Simulation summary

At the HSE06 ΔSCF on r2SCAN+rVV10 geometries level, a surface Al atom (bonded to 3 N, and to N of the adsorbate; level with the adsorbate-free surface's top heavy atom; one of 2 alike) beside reacted HfCp(NMe2)3 (split into C9H17HfN2 (on Al and N) and C2H6N (on Al)) on pristine AlN (10-10) facet (coverage 0.59 per nm²) (remark: its lab check passed, but had no case like this; other products may be lower) shows an Al 2p3/2 binding energy shift relative to the substrate peak of 0.64 eV.
At the r2SCAN ΔSCF on r2SCAN+rVV10 geometries level, a surface Al atom (bonded to 3 O, and to C of the adsorbate; 0.4 Å above the adsorbate-free surface's top heavy atom) beside intact adsorbed CH2 on clean (0001)-oriented α-Al2O3 surface (coverage 0.73 per nm²) shows an Al 2p3/2 binding energy shift relative to the substrate peak of -0.33 eV, an initial-state part of BE(Al 2p3/2) − BE(substrate Al 2p3/2) of -0.64 eV and a final-state contribution to the Al 2p3/2 core-level shift relative to the substrate peak of 0.31 eV.